Simulation summary

r2SCAN meta-GGA run on N at the Σ5 (210)[001] symmetric tilt grain boundary in fcc Au, one solute atom per 0.76 nm² (remark: not checked against measurements) finished: surface segregation energy from an interstitial site in bulk Au, solute at its most stable site on either fracture surface (negative if bound) = -1.24 eV